DFT results

[r2SCAN+rVV10] triclinic bismuth palladium hafnium oxide Bi₂PdHfO₆ (space group P1, triclinic): crystal density = 9.04 g cm⁻³, ΔE vs. competing phases = 163 meV atom⁻¹, cohesive energy per atom = 5.13 eV per atom
[r2SCAN] trigonal zinc indium hafnium nitride ZnInHfN₃ (space group P3m1, trigonal): crystal density = 8.43 g cm⁻³, ΔE vs. competing phases = 54 meV atom⁻¹, cohesive energy per atom = 4.86 eV per atom, D(EF) = 0.01 per eV per atom
[r2SCAN] Sc2TaOs5B2 (space group P4/mbm): crystal density = 14.91 g cm⁻³, ΔE vs. competing phases = 21 meV atom⁻¹, cohesive energy per atom = 7.42 eV per atom, D(EF) = 0.66 per eV per atom
[r2SCAN] FeGa2Ge (space group P42/mnm): crystal density = 7.04 g cm⁻³, ΔE vs. competing phases = 118 meV atom⁻¹, cohesive energy per atom = 3.52 eV per atom, D(EF) = 0.26 per eV per atom
[r2SCAN] monoclinic aluminum titanium tantalum nitride AlTiTaN₄ (space group P2₁/c, monoclinic): crystal density = 6.79 g cm⁻³, ΔE vs. competing phases = 73 meV atom⁻¹, cohesive energy per atom = 6.50 eV per atom
[r2SCAN] orthorhombic zinc vanadium nitride Zn₂VN₃ (space group Cmc2₁, orthorhombic): crystal density = 5.40 g cm⁻³, ΔE vs. competing phases = -125 meV atom⁻¹, cohesive energy per atom = 4.26 eV per atom
[r2SCAN+rVV10] cubic TiMnFeGa intermetallic (space group F-43m, cubic): crystal density = 7.02 g cm⁻³, cohesive energy per atom = 4.36 eV per atom, D(EF) = 0.494 per eV per atom
[r2SCAN+U+rVV10] monoclinic Fe₃O₃(OH)₃·H₂O (space group P2₁, monoclinic): crystal density = 4.04 g cm⁻³, ΔE vs. competing phases = 25 meV atom⁻¹
[r2SCAN] tetragonal Cs₄ScMg₃Mn₄Bi₈ (space group P4₂/mmc, tetragonal): crystal density = 5.95 g cm⁻³, ΔE vs. competing phases = 20 meV atom⁻¹, cohesive energy per atom = 2.57 eV per atom, D(EF) = 0.27 per eV per atom
[r2SCAN+rVV10] triclinic zirconium selenide Zr₃Se₅ (space group P-1, triclinic): crystal density = 5.78 g cm⁻³, ΔE vs. competing phases = -1 meV atom⁻¹, cohesive energy per atom = 5.52 eV per atom, D(EF) = 0.34 per eV per atom
[r2SCAN] Ca2Ni6AlO14 (space group P21/m): crystal density = 4.26 g cm⁻³, ΔE vs. competing phases = 64 meV atom⁻¹, cohesive energy per atom = 4.90 eV per atom, D(EF) = 0.18 per eV per atom
[r2SCAN] trigonal barium strontium beryllium arsenide BaSr₂Be₆As₆ (space group P-31m, trigonal): crystal density = 4.59 g cm⁻³, cohesive energy per atom = 3.74 eV per atom